compound  symmetry  system  theory  remark  result
KAuCl4  P21/c  (001) surface, 6.0 Å film  HSE03  -  calculated band gap 2.67 eV
SnGeSeTe  R3m, no. 160  -  DFT-PBEsol  -  mean atomic volume 26.4 Å3/atom
ZrTaO4  P21/c, no. 14  -  MACE-MPA-0 (machine-learned potential)  -  mean atomic volume 12.6 Å3/atom
Mn2Pt5Zn  Pbam, no. 55  -  DFT-HSE06  doubtful: it includes the strain energy of another functional's geometry  formation energy per atom -0.70 eV per atom